compound  system  functional  remark  result
hydrogen interstitial close to the amorphous Al$_{2}$O$_{3}$/amorphous Si$_{3}$N$_{4}$ interface  d = 3.8 Å from interface 2 into a-Si$_{3}$N$_{4}$, bonding: 1 N (q = +1), 1 Si (q = -1)  r2SCAN  one site in one model; not converged with the cell's size; its depth differs with its charge; the same calculation in HSE06 missed its lab check  (+1/-1) charge transition level above the a-Si$_{3}$N$_{4}$ VBM 1.32 eV
a regular Si atom (as a self-trapping site) near the interface of SiO2 on Si3N4  0.8 Å into the amorphous SiO2 from interface 2, at a site bonded to 1 N + 3 O  HISS  one site in one model; one charge is only metastable; the same calculation in HSE06 missed its lab check  (0/-1) charge transition level above the a-Si$_{3}$N$_{4}$ VBM 5.31 eV